First-principles data

compound & symmetry & theory & theoretical minimum direct energy gap [eV] \\
\hline
InGa2N3 & P3m1 & DFT-PBE & 0.631 \\